Simulation summary

vdW-DF-cx run on NbSSe (R3m), sheet, 1 layer (remark: doubtful) finished: vacuum work function = 5.8 eV
r²SCAN run on Pd2Si (P-62m), (10-10) surface, 16.8 Å film finished: vacuum work function = 4.7 eV [expt.: Pd2Si (P-62m): work function = 5.1 eV (approximate mid-value of reported values)]
r²SCAN run on tetragonal SnGeSb2(110) surface (I-42d), 5.7 Å film finished: vacuum work function = 4.4 eV
SCAN run on rhombohedral copper chromium disulfide (CuCrS2) (R3m), (11-20) surface plane, 5.2 Å film finished: vacuum work function = 5.3 eV
GGA-PBEsol run on TaN (P-62m), (10-11) surface, 9.7 Å film finished: vacuum work function = 4.1 eV [expt.: TaN (phase not stated): work function = 4.3 eV (film, approximate, gate metal)]
GGA-PBEsol run on cubic LaAu(110) surface (Pm-3m), 10.5 Å film finished: vacuum work function = 2.9 eV
LDA run on orthorhombic Fe3Co(100) surface (Pmma), 7.9 Å film finished: vacuum work function = 4.9 eV
GGA-PBE run on FeNiI4, 2D sheet finished: vacuum work function = 4.9 eV
LDA run on rhombohedral MnFeP2Te6 (R3), 2D sheet, 1 layer (remark: doubtful) finished: vacuum work function = 4.8 eV
WC run on rock-salt niobium carbide(110) surface (Fm-3m), 11.0 Å film finished: vacuum work function = 3.9 eV [expt.: NbC (Fm-3m): work function = 3.8 eV]
GGA-PBE run on Ru2Al3, (001) film, about 7 Å thick finished: vacuum work function = 3.4 eV
GGA-PBE run on Mn3Sn (P63/mmc), (0001) surface, 8.5 Å film finished: vacuum work function = 4.4 eV
GGA-PBE run on PdNiGeSi (Pmc21), (010) surface, 12.1 Å film finished: vacuum work function = 4.3 eV
GGA-PBEsol run on monoclinic MoAg(010) surface (P21/m), 10.2 Å film finished: vacuum work function = 4.6 eV
LDA run on monoclinic Sn2GeSi(010) surface (Cm), 11.0 Å film finished: vacuum work function = 4.3 eV
GGA-PBE run on Ni3Sn4 (C2/m), (110) surface, 3.9 Å film finished: vacuum work function = 4.3 eV
GGA-PBE run on HfTiN2 (P4/mmm), (110) surface, 6.6 Å film finished: vacuum work function = 2.5 eV
RPBE run on hafnium disulfide (HfS2), V(Hf)[0] in a sheet, 36-atom cell finished: vacuum work function = 6.5 eV
r²SCAN run on rhombohedral RuIr(11-20) surface (R-3m), 5.4 Å film finished: vacuum work function = 4.8 eV
GGA-PBE run on NbWCr2N2 (P4mm), (110) surface, 6.4 Å film (remark: doubtful) finished: vacuum work function = 4.0 eV
GGA-PBE run on ScRu, (110) film, about 9 Å thick finished: vacuum work function = 4.0 eV
rev-vdW-DF2 run on indium antimonide (InSb), (100) surface slab, about 12 Å thick, with P for the outermost Sb finished: vacuum work function = 5.0 eV
GGA-PBEsol run on L10 NiPd(110) surface, 7.5 Å film finished: vacuum work function = 5.1 eV
LDA run on orthorhombic CdZnO2(010) surface (Pmn21), 6.1 Å film finished: vacuum work function = 6.0 eV